YPt4In6 (space group I-42m) by DFT (r2SCAN) (remark: metallic, and in good metals electrons carry most of the heat) => bulk over shear modulus 2.09, longitudinal sound speed 4.12 km/s, transverse sound speed 2.22 km/s, mean sound speed 2.48 km/s, Debye temperature 264 K, minimum lattice thermal conductivity 0.61 W/(m K)
tetragonal Ir4TiZn3 (space group I4/mmm) by DFT (r2SCAN) => reflectance (450 nm) 53 %, reflectance (550 nm) 51 %, reflectance (633 nm) 51 %, reflectance (650 nm) 51 %
ScCrTeO6 (space group P-31c) by r2SCAN+U => hole mass (in the ab plane) 3.9 m_e, hole mass (along c) 4.8 m_e
monoclinic AsPSr3 (space group P2_1/c) by r2SCAN+rVV10 => mean Bader basin volume (Sr) 21.9 Å³, mean Bader basin volume (As) 48.0 Å³, mean Bader basin volume (P) 43.6 Å³
NaSrInCl6 (space group P-31c) by r2SCAN + spin-orbit coupling => r2SCAN gap with the coupling 4.16 eV
Y6MoSb2 (space group P-62m) by r2SCAN+rVV10 => log moment slope with log volume 12.4, hydrostatic bulk modulus 61.0 GPa
orthorhombic Br2Cs2F4U (space group Immm) by r2SCAN+U shifted to the HSE06 gap => onset of direct absorption at 1 per μm 5.72 eV, calculated onset above band gap 1.99 eV, onset of direct absorption at 10 per μm 5.96 eV, direct absorption at 589 nm 0.00 per μm, efficiency of an ideal solar cell 0.5 μm thick by direct absorption 0.0 %
orthorhombic BaLaSn2 (space group Cmcm) by DFT (r2SCAN) => electrons per atom (filled shells, Sn 5s) 1.5, band centre from the Fermi level (filled shells, Sn 5s) -7.34 eV, electrons per atom (filled shells, Sn 5p) 3.1, band centre from the Fermi level (filled shells, Sn 5p) -2.18 eV